First-principles data

Task: estimate the r2SCAN+rVV10 result for a (001) slab of Fe4Si2Zr in P42/mnm, tetragonal (t_film = 9.2 Å).
Answer: magnetization M 1.42 μB/atom

Task: estimate the DFT (r2SCAN) result for NO3Y3 in R-3m, rhombohedral.
Answer: lattice parameter a 6.791 angstrom and cell length c 16.54 angstrom

Q: What does SevenNet-l3i5 (machine-learned potential) give for tantalum-site magnesium (Mg_Ta) (site 3 of 3) in tantalum diselenide in P-6m2, hexagonal (1 in every 16 substituted) (remark: doubtful: it includes the strain energy of another functional's geometry)?
A: The ΔE_sub is 0.56 eV.

Q: What does DFT (r2SCAN) give for a neutral Hf-on-Ti antisite in HfTiMn4 in F-43m (24-atom cell) (remark: doubtful)?
A: The average outward displacement of the defect's nearest neighbors is 0.015 angstrom and the largest displacement magnitude among host-lattice atoms is 0.027 angstrom.

Q: What does hybrid DFT (HSE06) give for the (010) surface of CuPS in Pnma (3.5 Å film)?
A: The calculated lowest direct bandgap is 1.961 eV.

Task: estimate the hybrid DFT (HSE06) result for a neutral Ta-on-Mo antisite (site 2 of 4) in TaMo3 in P4/mmm (32-atom cell).
Answer: DOS near EF (about ±0.4 eV) 0.391 states/eV per atom

Task: estimate the hybrid DFT (HSE06) result for aluminum-site germanium (Ge_Al) in AlCo4Nb in F-43m, cubic (1 in every 4 substituted).
Answer: ΔE_sub 0.71 eV

Task: estimate the HSE06+D3(BJ) result for a neutral selenium vacancy (V_Se) (site 1 of 3) in ordered Hf0.75Zr0.25Se0.75Te1.25 in P3m1, trigonal (calculated in a cell of 48 atoms).
Answer: DOS near EF (about ±0.4 eV) 0.184 states/eV per atom

Q: What does DFT (r2SCAN) give for CaCuO6ScSr in F-43m, cubic?
A: The DOS near EF (about ±0.4 eV) is 0.415 states/eV per atom.

Q: What does HISS give for a (110) slab of AlCoCuRu in F-43m, cubic (t_film = 4.1 Å)?
A: The DOS near EF (about ±0.2 eV) is 0.362 states/eV per atom, the spin polarization ratio near the Fermi energy is -6.52 % and the maximum site-projected spin moment is 2.038 Bohr magnetons.

Task: estimate the DFT (r2SCAN) result for neutral indium on the gallium site (In_Ga) (site 1 of 2) in As3BGaIn in P1, triclinic (calculated in a cell of 24 atoms).
Answer: average outward displacement of the defect's nearest neighbors 0.095 angstrom and largest displacement magnitude among host-lattice atoms 0.106 angstrom

Q: What does hybrid DFT (HSE06) give for CdNa2O4Ti in I-4, tetragonal?
A: The calculated largest gap near EF is 4.378 eV and the calculated energy gap between occupied and unoccupied states is 4.378 eV.

Task: estimate the DFT (r2SCAN) result for CdPb4S5 in I4/m, tetragonal.
Answer: direction-averaged hole mass mh (harmonic mean) 0.356 m_e

Task: estimate the DFT (r2SCAN) result for silicon-site iron (Fe_Si) in monoclinic Cu2S3Si in Cc, monoclinic (1 in every 6 substituted).
Answer: net spin magnetisation per cell 4 Bohr magnetons and maximum site-projected spin moment 3.445 Bohr magnetons

Task: estimate the DFT (r2SCAN) result for V substituting for Mo in TaWMoP3 in P-6m2 (1 in 6).
Answer: lattice parameter a 3.253 angstrom, cell length c 19.39 angstrom, average distance from the impurity site to the 6 nearest atoms 2.419 angstrom and change in cell volume per atom -0.385 %

Q: What does HISS+SOC give for ordered Cd0.8Hg0.2S0.8Se0.2 in R3m, rhombohedral?
A: The calculated lowest direct bandgap is 1.628 eV.

Task: estimate the PBEsol+DMFT result for aluminum-site cobalt (Co_Al) in AlO4W in C2/m, monoclinic (x_Co = 25%).
Answer: maximum dynamically screened moment of a d shell in the paramagnetic state 2.690 Bohr magnetons and max. instantaneous d moment 2.757 Bohr magnetons

Task: estimate the DFT (r2SCAN) result for ordered LiHf0.5Zr1.5N3 in Cm, monoclinic.
Answer: E_mix (ref. LiHf2N3 and LiZr2N3, both P-3m1) 1.174 meV/atom

Q: What does WC+SOC give for a thin (001)-oriented layer of Rh4Sr3Zn2 (with a thickness of about 8 Å, orientation given in the ordered crystal's own axes)?
A: The workfunction is 2.89 eV.

Q: What does r2SCAN+D3(BJ) give for selenium-site arsenic (As_Se) in S2Sb6Se2Te5 in C2/m, monoclinic (x_As = 16.7%)?
A: The lattice parameter a is 21.38 angstrom, the cell parameter along the b axis is 4.145 angstrom, the cell length c is 10.42 angstrom, the average distance from the impurity site to the 6 nearest atoms is 2.916 angstrom and the change in cell volume per atom is -0.823 %.

Q: What does DFT (PBEsol) give for Nb4SnC2S in P-6m2?
A: The DOS near EF (about ±0.2 eV) is 0.448 states/eV per atom, the modulus of rigidity (Hill average) is 98.21 GPa, the Young's modulus E in the Hill approximation is 251.6 GPa, the c11 is 307.1 GPa, the c12 is 108.2 GPa and the c13 is 147.0 GPa.

Task: estimate the BEEF-vdW result for ordered Zr0.5Ti0.5PtSe3Te in Cm, monoclinic (remark: doubtful: it includes the strain energy of another functional's geometry).
Answer: E_mix (ref. ZrPtSe3Te and TiPtSe3Te, both P3m1) 2.435 meV/atom

Task: estimate the hybrid DFT (HSE06) result for a neutral N interstitial in Ca4Pd2N in I4/mmm (35-atom cell).
Answer: DOS near EF (about ±0.4 eV) 0.301 states/eV per atom

Task: estimate the DFT (PBEsol) result for a (110) film of Cs2LiFeCl6 (about 14 Å thick) (remark: not the ground state).
Answer: lattice parameter a 7.071 angstrom, cell parameter along the b axis 10.00 angstrom, average nearest-neighbor distance 2.581 angstrom and vertical height h between the lowest and highest atoms 13.93 angstrom

Q: What does hybrid DFT (HSE06) give for a neutral interstitial nitrogen atom (N_i) in PtRh3 in Pm-3m, cubic (calculated in a cell of 32 atoms)?
A: The DOS near EF (about ±0.4 eV) is 1.098 states/eV per atom.

Q: What does hybrid DFT (HSE06) give for ordered Cd0.75Zn0.25S0.75Te0.25 in R3m, rhombohedral?
A: The calculated Eg is 1.79 eV.

Q: What does vdW-DF-C09 give for a (11-20) slab of ordered ZrSb0.5As0.25P0.25 in P-3m1, trigonal (t_film = 9.6 Å)?
A: The workfunction is 3.81 eV.

Q: What does DFT (r2SCAN) give for neutral aluminum on the magnesium site (Al_Mg) in AlAu2MgZn in P3m1, trigonal (calculated in a cell of 30 atoms)?
A: The DOS near EF (about ±0.4 eV) is 0.239 states/eV per atom.

Task: estimate the hybrid DFT (HSE06) result for a (010) slab of CdCu2GeS3Te in Cm, monoclinic (t_film = 4.0 Å).
Answer: average nearest-neighbor distance 2.328 angstrom, slab thickness d between the centres of the outermost atoms 3.518 angstrom and minimum distance between any two atoms 2.216 angstrom

Q: What does DFT (r2SCAN) give for a thin (001)-oriented layer of Al2NiSc (approximately 13 Å thick, with Ga on the outermost Al sites)?
A: The workfunction is 4.33 eV.

Q: What does DFT (PBEsol) give for AgCo3Ir2 in P3m1, trigonal (remark: without LO-TO splitting)?
A: The highest Γ-point phonon frequency is 296 cm⁻¹.

Task: estimate the DFT (r2SCAN) result for the (11-20) surface of InGaNAs in R3m (5.6 Å film).
Answer: E_surf 0.49 J/m^2